Computed values

Q: What does RPBE//r²SCAN+rVV10 give for the reaction O-H* + SiHMe(OEt)2 → O-SiHMe(OEt)* + EtOH (first ligand exchange) on amorphous SiO2 with 4.1 OH per nm² (1.45 nm² cell) (remark: r2SCAN+rVV10 missed its lab check on barriers; one patch of a glass that a learned potential made)?
A: The transition-state energy relative to the adsorbed state is 1.22 eV, the apparent activation energy (TS relative to the separated reactants) is 1.22 eV and the ΔE‡_rev (adsorbed products) is 1.12 eV.

Task: estimate the rev-vdW-DF2//r²SCAN+rVV10 result for the reaction Si-H* + SiMe3Cl → Si-Cl* + SiHMe3 (ligand's swap with surface hydrogen) on Si(100)-(2×1) with H-Si-Si-H surface dimers (slab model with a 1.18 nm² lateral cell) (remark: not checked against measurements; the saddle covers only part of the step).
Answer: transition-state energy relative to the adsorbed state 1.50 eV, apparent activation energy (TS relative to the separated reactants) 1.19 eV, ΔE‡_rev (adsorbed products) 1.29 eV and overall kinetic barrier for reaction and desorption (largest cumulative climb between any state and a later one) 1.50 eV